Relaxed structures from a DFT study of the aqueous equilibrium [TiO(OH)4]²⁻ + C2H5NO2 ⇌ [TiO(C2H3NO2)(OH)2]²⁻ + 2 H2O; ligand, in any protonation state: acetohydroxamate

They can include metastable forms and fragments. Learned potentials proposed many of the starting structures.

A dissolved species (2 C, 5 H, 1 N, 5 O and 1 Ti atoms, charge -2, singlet), relaxed in B3LYP-D4 in a continuum of water:
14
pbc="F F F"
Ti 0.016 0.752 -1.517
C 0.332 -0.71 2.537
C 0.402 -0.5 1.053
O -0.259 0.508 0.525
N 1.099 -1.304 0.306
O 0.995 -0.913 -1.041
H -0.716 -0.858 2.848
H 0.707 0.183 3.064
H 0.923 -1.583 2.844
O 1.078 2.078 -1.567
O -1.834 1.369 -1.519
O -0.031 0.156 -3.353
H -2.235 1.507 -0.65
H -0.477 -0.685 -3.53

A dissolved species (2 C, 7 H, 1 N, 6 O and 1 Ti atoms, charge -2, singlet), relaxed in B3LYP-D4 in a continuum of water:
17
pbc="F F F"
Ti 1.226 1.148 0.678
C -2.182 -1.766 0.299
C -0.999 -0.873 0.074
O -0.503 -0.187 1.028
N -0.476 -0.808 -1.137
O 0.586 -0.028 -1.423
H -2.486 -2.291 -0.618
H -3.028 -1.164 0.668
H -1.937 -2.508 1.076
O 2.68 2.019 -0.324
O 1.323 1.731 2.263
O 2.339 -0.471 0.847
O -0.102 2.431 -0.039
H -0.875 -1.357 -1.9
H 2.303 -0.997 0.034
H -0.351 2.189 -0.944
H 2.481 2.931 -0.582

A dissolved species (2 C, 7 H, 1 N, 6 O and 1 Ti atoms, charge -2, singlet), relaxed in B3LYP-D4 in a continuum of water:
17
pbc="F F F"
Ti 0.351 0.862 -0.775
C -0.716 -2.281 2.004
C -0.036 -1.306 1.089
O -0.759 -0.426 0.445
N 1.259 -1.339 0.942
O 1.644 -0.338 0.045
H -1.266 -1.738 2.791
H -1.452 -2.877 1.441
H 0.01 -2.958 2.476
O 0.495 2.195 0.654
O 1.727 1.795 -1.777
O 0.078 -0.288 -2.334
O -1.338 1.759 -1.22
H 0.07 3.048 0.487
H 2.139 2.506 -1.265
H -0.336 0.093 -3.121
H -1.869 1.294 -1.882

A dissolved species (2 C, 5 H, 1 N, 5 O and 1 Ti atoms, charge -2, singlet), relaxed in B3LYP-D4 in a continuum of water:
14
pbc="F F F"
Ti 0.88 1.517 0.96
C -1.174 -1.181 -1.935
C -0.517 -0.48 -0.788
O -0.095 0.715 -0.867
N -0.359 -1.11 0.361
O 0.229 -0.447 1.39
H -1.477 -2.204 -1.67
H -2.061 -0.608 -2.248
H -0.477 -1.216 -2.786
O 2.401 1.763 0.145
O -0.122 2.941 0.937
O 1.379 1.511 2.871
H -0.672 -2.065 0.533
H 2.063 0.864 3.096

A dissolved species (2 C, 5 H, 1 N, 5 O and 1 Ti atoms, charge -2, singlet), relaxed in B3LYP-D4 in a continuum of water:
14
pbc="F F F"
Ti 0.044 1.632 -0.007
C -0.401 -2.671 -0.138
C -0.232 -1.232 0.255
O -0.046 -0.338 -0.689
N -0.259 -0.886 1.508
O -0.053 0.5 1.624
H -0.545 -3.311 0.743
H -1.269 -2.781 -0.808
H 0.487 -3.017 -0.692
O 0.886 3.018 1.045
O -1.509 2.199 -0.386
O 1.236 1.902 -1.527
H 0.364 3.812 1.229
H 1.298 1.172 -2.158

A dissolved species (2 C, 7 H, 1 N, 6 O and 1 Ti atoms, charge -2, singlet), relaxed in B3LYP-D4 in a continuum of water:
17
pbc="F F F"
Ti 0.013 -0.325 2.093
C 0.08 0.925 -2.981
C -0.061 -0.194 -1.977
O -0.735 -1.221 -2.223
N 0.578 -0.012 -0.816
O 0.583 -0.943 0.171
H -0.922 1.298 -3.242
H 0.69 1.759 -2.607
H 0.539 0.526 -3.899
O -1.552 0.459 1.219
O 0.645 -2.144 2.475
O -0.955 -0.399 3.782
O 1.187 0.875 2.317
H 1.145 0.822 -0.66
H -1.435 0.711 0.292
H 1.141 -2.546 1.748
H -0.94 0.411 4.311

A dissolved species (2 C, 5 H, 1 N, 5 O and 1 Ti atoms, charge -2, singlet), relaxed in B3LYP-D4 in a continuum of water:
14
pbc="F F F"
Ti 1.157 0.814 -0.55
C -2.17 -1.231 1.312
C -1.22 -0.545 0.374
O -0.009 -0.258 0.799
N -1.589 -0.249 -0.836
O -0.526 0.363 -1.522
H -3.144 -1.406 0.835
H -1.75 -2.198 1.636
H -2.318 -0.618 2.216
O 2.623 -0.144 0.316
O 1.074 2.396 0.051
O 2.02 0.975 -2.279
H 2.358 1.851 -2.512
H 3.495 0.249 0.162

A dissolved species with 12 outer waters (2 C, 29 H, 1 N, 17 O and 1 Ti atoms, charge -2, singlet), relaxed in B3LYP-D4 in a continuum of water:
50
pbc="F F F"
Ti -1.186 0.52 0.211
C 0.896 -0.159 3.951
C 0.405 -0.178 2.538
O -0.653 0.526 2.216
N 1.009 -0.887 1.634
O 0.349 -0.774 0.4
H 0.108 -0.538 4.621
H 1.122 0.875 4.253
H 1.796 -0.777 4.066
O -0.597 2.044 -0.277
O -2.996 0.688 0.829
O -1.603 -0.321 -1.46
H -3.156 0.876 1.771
H -1.799 -1.281 -1.542
O 3.256 1.878 2.182
H 3.869 2.621 2.27
H 2.847 1.997 1.287
O 3.253 -2.414 1.559
H 4.001 -1.824 1.734
H 2.436 -1.828 1.632
O -4.485 2.218 -0.891
H -3.979 1.696 -0.219
H -4.135 1.873 -1.741
O -0.234 2.976 -2.777
H 0.566 3.519 -2.728
H -0.392 2.676 -1.84
O 2.145 2.191 -0.303
H 1.156 2.195 -0.24
H 2.327 1.359 -0.793
O 3.027 -2.996 -1.159
H 2.803 -2.089 -1.468
H 3.202 -2.859 -0.198
O 2.181 -0.353 -1.549
H 1.525 -0.534 -0.826
H 1.601 -0.141 -2.32
O 0.292 -3.343 -0.432
H 0.258 -2.404 -0.113
H 1.197 -3.409 -0.806
O 0.232 0.28 -3.414
H -0.44 -0.015 -2.75
H 0.168 1.259 -3.348
O -1.986 -3.077 -1.856
H -1.112 -3.283 -1.433
H -1.853 -3.234 -2.803
O -2.751 1.209 3.758
H -3.03 0.432 4.264
H -1.898 0.942 3.332
O -3.257 1.017 -3.138
H -3.839 0.355 -3.539
H -2.651 0.497 -2.545

A dissolved species with 12 outer waters (2 C, 29 H, 1 N, 17 O and 1 Ti atoms, charge -2, singlet), relaxed in B3LYP-D4 in a continuum of water:
50
pbc="F F F"
Ti 0.067 -0.843 -0.287
C 2.244 -1.47 3.387
C 1.78 -1.413 1.966
O 0.568 -0.981 1.704
N 2.553 -1.782 0.99
O 1.892 -1.642 -0.235
H 1.577 -2.124 3.971
H 2.197 -0.464 3.834
H 3.272 -1.849 3.454
O 0.168 0.858 -0.516
O -1.721 -1.322 0.282
O -0.092 -1.558 -2.051
H -1.875 -1.391 1.243
H 0.246 -2.461 -2.183
O -1.811 2.654 -0.799
H -1.583 3.162 -1.61
H -1.08 1.983 -0.717
O 1.262 2.279 1.499
H 1.883 2.902 1.095
H 0.914 1.737 0.739
O -1.696 -0.974 3.241
H -0.795 -0.924 2.847
H -2.107 -0.098 3.049
O 5.094 -2.766 0.896
H 5.674 -1.994 0.833
H 4.166 -2.385 0.947
O -2.991 1.396 2.564
H -2.354 2.128 2.385
H -3.303 1.137 1.666
O -3.606 0.642 -0.092
H -2.938 -0.086 -0.039
H -3.102 1.395 -0.473
O 1.164 2.004 -2.776
H 0.972 1.282 -3.419
H 0.862 1.614 -1.916
O 0.482 -0.218 -4.3
H -0.353 -0.075 -4.771
H 0.234 -0.733 -3.482
O -1.261 3.455 1.803
H -1.518 3.338 0.858
H -0.341 3.105 1.819
O 1.784 -3.892 -1.702
H 2.454 -3.833 -2.398
H 1.928 -3.084 -1.141
O -3.138 -3.225 -1.009
H -2.612 -2.525 -0.539
H -3.856 -2.74 -1.441
O -0.816 3.839 -3.128
H -0.043 3.217 -3.054
H -0.443 4.723 -2.993

A dissolved species with 12 outer waters (2 C, 31 H, 1 N, 18 O and 1 Ti atoms, charge -2, singlet), relaxed in B3LYP-D4 in a continuum of water:
53
pbc="F F F"
Ti 0.334 1.172 -0.357
C -2.082 -1.4 2.186
C -1.011 -0.693 1.415
O -1.327 0.261 0.592
N 0.239 -1.045 1.569
O 1.068 -0.279 0.749
H -2.66 -0.671 2.775
H -2.777 -1.888 1.485
H -1.655 -2.156 2.857
O 0.297 2.478 1.116
O 2.03 1.725 -0.836
O 0.151 -0.129 -1.869
O -0.918 2.312 -1.315
H -0.567 2.581 1.541
H 2.828 1.638 -0.269
H -0.451 0.11 -2.59
H -1.391 1.92 -2.077
O 3.35 -1.436 0.075
H 2.499 -1.025 0.394
H 3.247 -1.371 -0.9
O -2.976 -3.005 -1.201
H -3.295 -3.432 -2.01
H -1.986 -2.96 -1.305
O 2.571 -1.068 -2.62
H 2.393 -1.919 -3.048
H 1.67 -0.708 -2.387
O 1.293 -3.486 0.741
H 2.147 -3.096 0.469
H 0.854 -2.731 1.209
O -3.465 -0.277 -1.061
H -2.75 -0.024 -0.43
H -3.367 -1.255 -1.139
O -2.312 0.799 -3.269
H -2.954 1.259 -3.828
H -2.836 0.396 -2.526
O -2.973 3.116 0.28
H -2.215 2.819 -0.289
H -3.202 2.329 0.795
O 1.605 -0.704 3.941
H 2.389 -1.273 3.919
H 1.076 -0.967 3.14
O -0.311 -2.76 -1.509
H 0.247 -3.057 -0.758
H -0.134 -1.783 -1.601
O 2.293 1.847 2.877
H 2.052 0.985 3.282
H 1.535 2.07 2.273
O 4.172 1.21 0.927
H 4.048 0.264 0.705
H 3.553 1.385 1.678
O -0.167 4.894 -1.573
H -0.442 3.943 -1.49
H 0.283 5.084 -0.737

A dissolved species with 12 outer waters (2 C, 31 H, 1 N, 18 O and 1 Ti atoms, charge -2, singlet), relaxed in B3LYP-D4 in a continuum of water:
53
pbc="F F F"
Ti -0.464 0.299 -0.628
C -0.846 -2.53 2.638
C -0.414 -1.652 1.507
O -1.257 -0.819 0.968
N 0.812 -1.718 1.064
O 0.995 -0.824 0.01
H -1.172 -1.909 3.487
H -1.708 -3.141 2.324
H -0.03 -3.189 2.963
O 0.016 1.802 0.541
O 0.583 0.981 -2.042
O -1.15 -1.107 -1.855
O -2.239 1.138 -0.749
H -0.73 2.309 0.909
H 1.061 1.819 -1.865
H -1.228 -0.794 -2.772
H -2.955 0.483 -0.841
O 2.931 -0.842 2.754
H 2.211 -1.32 2.28
H 2.664 0.102 2.65
O 3.677 -0.566 -0.08
H 3.791 -0.756 0.871
H 2.691 -0.638 -0.179
O 2.149 1.797 2.247
H 2.866 2.035 1.624
H 1.341 1.769 1.669
O 1.713 3.347 -0.934
H 2.585 3.01 -0.634
H 1.074 2.921 -0.309
O -2.684 2.448 -3.077
H -2.521 1.998 -2.203
H -3.639 2.377 -3.218
O -0.857 0.711 -4.356
H -0.213 0.828 -3.616
H -1.594 1.297 -4.076
O 4.005 2.127 0.113
H 3.972 1.145 -0.034
H 4.942 2.374 0.094
O 1.956 -3.986 0.023
H 1.611 -3.199 0.525
H 2.8 -3.687 -0.348
O -3.745 -1.374 -1.216
H -2.787 -1.384 -1.491
H -4.243 -1.4 -2.047
O -0.189 -3.661 -1.89
H 0.563 -3.74 -1.268
H -0.486 -2.717 -1.838
O -2.925 0.408 2.783
H -2.351 -0.061 2.129
H -2.461 0.309 3.627
O -2.688 2.806 1.301
H -2.628 2.255 0.475
H -2.806 2.117 1.988
